Within r2SCAN meta-GGA, ZrTiSi4 in C2/m (biaxial ε∥ = +0.5%, (010) plane) is found to have a D(E) averaged from about 0.4 eV below to about 0.4 eV above EF of 0.278 states/eV per atom, an E(ε) − E(0) of 0.531 meV/atom and an avg. in-plane stress (+ = tension) of 1.242 GPa.
Within DFT (PBE), A15 V3Pt in Pm-3n is found to have a D(E) averaged from about 0.2 eV below to about 0.2 eV above EF of 1.386 states/eV per atom.
TiTaNbN3 in P3m1 was studied in WC, where its computed band gap equals 0.00 eV.
Within DFT (PBE), BaSrTi2O6 in Fm-3m is found to have a unit-cell parameter a of 7.969 Å, a density ρ of 5.469 g/cm3 and an average distance from each atom to its closest neighbor of 2.157 Å.